| Crystal | Space group | System | Theory | Remark | Result |
|---|---|---|---|---|---|
| ZrRuAl | P31m | neutral Zr-on-Al antisite, 27-atom cell, from the pure elements | LDA | doubtful: it includes the strain energy of another functional's geometry | formation energy E_f 0.74 eV |
| BaPt4Si4 | - | (100) film, about 13 Å thick (on the ordered crystal's own axes), with Pd for the outermost Pt | r2SCAN | - | work function φ 3.96 eV |
| TiNbCN | I41md | (110) surface, 6.1 Å film | r2SCAN | - | work function φ 3.63 eV |
| Ir2CoZn | P4mm | (110) surface, 3.8 Å film | HSEsol | - | DOS within ~0.2 eV of E_F 0.371 states/eV per atom; electron spin polarization in an energy window around E_F -41.10 %; highest spin moment of any atom 2.003 μB |
| ZnAl3 | P4/mmm | (110) surface, 6.0 Å film | HISS | - | DOS within ~0.2 eV of E_F 0.420 states/eV per atom |
| Fe3Co2Pt4 | C2/m | (100) surface, 7.9 Å film | BLYP | - | work function φ 3.95 eV |
| V12CuGe3 | Pmmm | neutral vanadium vacancy (site 3 of 5), 32-atom cell, from the pure elements | PBEsol | - | formation energy E_f 2.12 eV |
| Sn3S5Se | P31m | sheet, 2 layers | HSE06+D3 | doubtful | E_vac − E_VBM 7.06 eV |
| Ag2PdCoF6 | P-1 | (110) surface, 6.4 Å film | r2SCAN | - | surface energy σ 0.67 J/m2 |
| HfSn2SiO8 | Immm | (001) surface, 10.0 Å film | HSE06 | - | calculated direct gap E_g,dir 3.186 eV |
| Mg12AuIn3 | P4/mmm | Tl at the In position (site 1 of 2), 1 in 6 | r2SCAN | - | DOS within ~0.4 eV of E_F 0.402 states/eV per atom |
| CsHS | I4/m | - | PBEsol | - | calculated largest spacing between adjacent energy levels near the Fermi level 3.324 eV; calculated occupied-unoccupied gap 3.324 eV |
| NaAlPH | P63mc | neutral interstitial Cu atom, 72-atom cell | LDA | - | calculated largest spacing between adjacent energy levels near the Fermi level 1.934 eV; calculated occupied-unoccupied gap 0.000 eV |
| TaPtSSe3 | P3m1 | Sb at the Se position (site 3 of 3), 1 in 12 | HSE06+D3(BJ) | - | DOS within ~0.4 eV of E_F 0.368 states/eV per atom |
| InGa2P2Sb | Cm | (010) surface, 6.2 Å film | r²SCAN+D4+SOC | - | E_vac − E_VBM 5.31 eV |
| ZrPd4Al3 | R-3m | (10-10) surface, 6.3 Å film | PET-OMat-S (machine-learned potential) | - | surface energy σ 1.47 J/m2 |